Calculated properties

Heusler GdAg2In by r²SCAN => L* 74, colour parameter a* 0.00, colour coordinate b* 2, metric chroma C*ab 2
TaWMn4 [No. 164] by r²SCAN (remark: metallic, and in good metals electrons carry most of the heat) => B/G 1.11, P-wave velocity VP 4.87 km/s, shear sound velocity 3.12 km/s, Debye-averaged speed of sound 3.42 km/s, Debye temperature 425 K, amorphous limit of the lattice thermal conductivity 1.1 W m-1 K-1